[optB88-vdW] PtPdAgGa (P4mm), V(Ga) (q = 0), supercell of 32 atoms: D(E) averaged from about 0.4 eV below to about 0.4 eV above E_F = 0.275 states/eV per atom
[BEEF-vdW] CsCl-type CoAl, Zn(Al), 1 out of 16: D(E) averaged from about 0.4 eV below to about 0.4 eV above E_F = 0.473 states/eV per atom
[r2SCAN meta-GGA] Cr3Si-type Nb3Pt, Cu(Pt), 1 out of 8: D(E) averaged from about 0.4 eV below to about 0.4 eV above E_F = 1.007 states/eV per atom
[HSE06 hybrid DFT] Y5Zr3N8 (R-3m), neutral N vacancy (next to 4 Y and 2 Zr), 32-atom cell: D(E) averaged from about 0.4 eV below to about 0.4 eV above E_F = 0.205 states/eV per atom
[optB88-vdW] Zr2Ge (P31m), V(Zr) (q = 0) (11-fold site), supercell of 27 atoms: D(E) averaged from about 0.4 eV below to about 0.4 eV above E_F = 0.835 states/eV per atom
[DFT (PBEsol)] VMo3N4 (P-6m2), H(i) (q = 0), supercell of 32 atoms: D(E) averaged from about 0.4 eV below to about 0.4 eV above E_F = 0.375 states/eV per atom
[r2SCAN-L] AuInBi (C2/m): D(E) averaged from about 0.4 eV below to about 0.4 eV above E_F = 0.384 states/eV per atom
[DFT-LDA] Ca3Pd2Ag (P4/mmm), Cu(Ag), 1 out of 4: D(E) averaged from about 0.4 eV below to about 0.4 eV above E_F = 0.404 states/eV per atom
[r2SCAN+SOC] Sc2NbSi2 (P4/mbm), Zr(Sc), 1 out of 12: D(E) averaged from about 0.4 eV below to about 0.4 eV above E_F = 0.731 states/eV per atom
[DFT (PBEsol)] MnSe (R-3m), As(Se) (site 1 of 2), 1 out of 12 (remark: not the ground state): D(E) averaged from about 0.4 eV below to about 0.4 eV above E_F = 0.738 states/eV per atom, DOS spin polarization near E_F = -17.15 %, total spin magnetic moment of the cell = 47.34 μB, maximum local spin moment = 3.789 μB
[r2SCAN meta-GGA] MnFe4PdNi4 (P4mm): D(E) averaged from about 0.4 eV below to about 0.4 eV above E_F = 0.662 states/eV per atom, DOS spin polarization near E_F = -56.17 %, maximum local spin moment = 3.829 μB
[vdW-DF3-opt1] LaY5C3Se3 (Cm): D(E) averaged from about 0.4 eV below to about 0.4 eV above E_F = 0.213 states/eV per atom, energy of mixing ΔE_mix (reference states: Y2CSe and La2CSe, both in space group R-3m) = 18.20 meV/atom
[vdW-DF2] B11 TiAg (P4/nmm): D(E) averaged from about 0.4 eV below to about 0.4 eV above E_F = 0.702 states/eV per atom
[HSE03] Co10NiCu (P3m1): D(E) averaged from about 0.4 eV below to about 0.4 eV above E_F = 0.417 states/eV per atom, DOS spin polarization near E_F = -49.77 %, maximum local spin moment = 2.045 μB
[r2SCAN+rVV10] Ti2Sn3S6Se4 (P-1), Cl substituting for S (next to 1 Ti), 1 in 12: D(E) averaged from about 0.4 eV below to about 0.4 eV above E_F = 0.128 states/eV per atom
[rev-vdW-DF2] Hf4SnSe8Te2 (P3m1), As(Te) (site 1 of 2), 1 out of 6: D(E) averaged from about 0.4 eV below to about 0.4 eV above E_F = 0.158 states/eV per atom
[mBEEF] RuPtAl4 (R-3m), Hg(Al) (4-fold site), 1 out of 16: D(E) averaged from about 0.4 eV below to about 0.4 eV above E_F = 0.403 states/eV per atom
[DFT-LDA] MoGeO4 (I41md): D(E) averaged from about 0.4 eV below to about 0.4 eV above E_F = 0.450 states/eV per atom, DOS spin polarization near E_F = -3.63 %, maximum local spin moment = 0.960 μB
[r2SCAN+D4+SOC] MgLaSi2 (I4_1/amd): D(E) averaged from about 0.4 eV below to about 0.4 eV above E_F = 0.240 states/eV per atom
[r2SCAN+rVV10] Ni2AuSn4 (R-3m), Ag substituting for Ni, 1 in 8: D(E) averaged from about 0.4 eV below to about 0.4 eV above E_F = 0.362 states/eV per atom
[r2SCAN-L] SrRu2P2 (I4/mmm), Ru(P) (q = 0), supercell of 25 atoms: D(E) averaged from about 0.4 eV below to about 0.4 eV above E_F = 0.635 states/eV per atom
[r2SCAN meta-GGA] Nb2Cr3Si (R-3m), V(Cr) (q = 0), supercell of 24 atoms: D(E) averaged from about 0.4 eV below to about 0.4 eV above E_F = 0.731 states/eV per atom
[DFT-LDA] HfNb2Al2 (P4/mbm): D(E) averaged from about 0.4 eV below to about 0.4 eV above E_F = 0.677 states/eV per atom
[DFT (PBEsol)] Ta5Mo4 (P-3m1), W(Mo) (next to 8 Ta), 1 out of 16: D(E) averaged from about 0.4 eV below to about 0.4 eV above E_F = 0.787 states/eV per atom
[HSE06 hybrid DFT] La6GeBi2Te3 (C2/m), Ge(Bi) (q = 0), supercell of 36 atoms: D(E) averaged from about 0.4 eV below to about 0.4 eV above E_F = 0.295 states/eV per atom
[r2SCAN meta-GGA] Ta4Nb3W3 (Amm2): D(E) averaged from about 0.4 eV below to about 0.4 eV above E_F = 0.967 states/eV per atom
[rVV10] Ca2Co4Ge3P (P4mm): D(E) averaged from about 0.4 eV below to about 0.4 eV above E_F = 0.591 states/eV per atom, DOS spin polarization near E_F = 10.78 %, maximum local spin moment = 0.382 μB
[DFT (PBEsol)] Y2ZrInO (P4/mmm), Zr(Y) (q = 0), supercell of 30 atoms: D(E) averaged from about 0.4 eV below to about 0.4 eV above E_F = 0.712 states/eV per atom
[SCAN+rVV10] Ta3Al (Pm-3n): D(E) averaged from about 0.4 eV below to about 0.4 eV above E_F = 1.138 states/eV per atom
[N12] Y2AuZn (P4/mmm): D(E) averaged from about 0.4 eV below to about 0.4 eV above E_F = 0.749 states/eV per atom
[DFT (PBEsol)] Ti5Ta3C4 (Cm), neutral Ta vacancy (site 1 of 3), 24-atom cell: D(E) averaged from about 0.4 eV below to about 0.4 eV above E_F = 0.589 states/eV per atom
[r2SCAN+rVV10] Mo2Mn3Co (R-3m): D(E) averaged from about 0.4 eV below to about 0.4 eV above E_F = 1.099 states/eV per atom